{"formula": "(1 1 0) bcc indium metal surface", "case": "t_film = 7.9 Å", "xc": "LDA", "remark": "doubtful: it includes the strain energy of another functional's geometry", "γ_surf [J/m²]": 0.45, "observed": "In (phase not stated): mean surface energy 0.674 J/m² (high temperature, printed temperature unit doubtful)"}